compound	symmetry	system	functional	density of states within about 0.2 eV of the Fermi level [states/eV per atom]
zirconium monosilicide	-	slab cut parallel to the (010) plane, about 10 Å thick, with Pd for the outermost Zr	PBE	0.442
Ti3MoN2	Imm2	(010) surface, 6.2 Å film	r²SCAN	0.823